Calculated properties

Calculations on the etch step H(g) → H (on its neighbour Si), with the surface's Si-Si parted (the first reaction of H• near the Si-Si dimer bond of (*O)(*Si)(*SiH)SiH; O inserted in one of its back bonds) on silicon (100)-(2×1) with a single hydrogen on each dimer atom (A = 1.18 nm² per surface cell) with rev-vdW-DF2//r²SCAN+rVV10 (remark: not checked against measurements) yield a reaction energy from the separated reactants to the product of -1.06 eV.

Calculations on a missing Si atom next to a missing C atom in 4H-CSi (4H polytype, charge -1, spin 1/2, on the quasi-cubic site of C and the quasi-cubic site of Si, about Cs symmetry, nucleus: C with 3 Si at 1.78 to 1.81 Å, 3.31 Å from the atom with the most spin, mean of 2 alike) with DD-PBE0 on HSE06 geometries yield an A<sub>iso</sub>(¹³C) of 24.6 MHz, a ¹³C anisotropic hyperfine parameter b (A∥ = a + 2b) of 9.52 MHz and a Voronoi atomic spin population ρ of 0.104 electrons.

Calculations on a free pair of neutral helium and chlorine atoms (lowest-energy state found, classical scattering from the repulsive branch, as a function of c.m. collision energy) with scalar-relativistic PBE0 (remark: not checked against measurements) yield a diffusion cross section at 100 eV of 1.12 Å², a diffusion cross section at 300 eV of 0.536 Å², a diffusion cross section at 1000 eV of 0.178 Å² and a diffusion cross section at 3000 eV of 0.0514 Å².

With PBE0-D3(BJ)/SMD//B3LYP-D4, we obtain for the breaking of the silicon-silicon bond in Si(OH)<sub>2</sub>F-SiH<sub>3</sub> (a molecular model of silicon) by the HF<sub>2</sub>⁻ ion in water (microsolvated by 3 extra waters, 1 mol/L etchant, associative route) (remark: this method missed its lab check) a free energy of the pre-reaction complex with respect to the isolated reactants at 25 °C of 6.5 kJ mol⁻¹, a ΔG<sub>TS1</sub> relative to the sum of the isolated reactants (Si–F bond making, T = 25 °C) of 26.6 kJ mol⁻¹, a G<sub>rel</sub> of the 1st intermediate (adduct, T = 25 °C, referenced to separated reactants) of 11.8 kJ mol⁻¹, a G(TS2) − G(separated reactants) for the Si–Si bond-breaking step at 25 °C of 66.7 kJ mol⁻¹, a Gibbs free energy change at 25 °C from the separated reactants to the second intermediate, with the bond broken and a new group bonded to the central atom of 37.2 kJ mol⁻¹ and a Gibbs free energy of the product complex relative to the separated reactants at 25 °C of -99.5 kJ mol⁻¹.